compound & case & theory & remark & result \\
\hline
GaEt3 adsorbed on bare MgO(100) & 0.71 intact molecules per nm² & ωB97M-V//r2SCAN+rVV10 & not checked against measurements & binding energy to the surface (negative if bound) -1.48 eV \\
the reaction Al(CH3)3* → Al(CH3)2* + CH3* on Al-terminated γ-TiAl(110) precovered with 17.5 Al per nm² & 1.37 nm² cell & optB88-vdW//rev-vdW-DF2 & the same calculation in rev-vdW-DF2 missed its lab check on clean surfaces' barriers & transition-state energy relative to the gas-phase reactant -0.86 eV; coverage-induced shift of the transition-state energy from its clean-surface value, both relative to the gas phase 0.06 eV \\